Calculated properties

GaAlTe₅ [P1] was studied in PET-OMAD-S+D3(BJ) (machine-learned potential), where its ΔE_mix vs. C2/m Al₂Te₅ and C2/m Ga₂Te₅ equals 1.484 meV atom⁻¹.